Within DFT-PBEsol, S substituting for N (next to 3 Zr) in Zr3Si3N8 (space group R3) (6.25% S) (remark: doubtful: the moment doesn't fit the electron count, so bands are partly filled on this k-mesh) is found to have a M_tot per cell of 0.509 μ_B and a maximum spin magnetic moment on a single atom of 0.070 μ_B.
Br-site O in Na2BrF (space group No. 123) (1-in-8 replacement) was studied in DFT-PBE, where its M_tot per cell equals 1 μ_B and its maximum spin magnetic moment on a single atom equals 0.482 μ_B.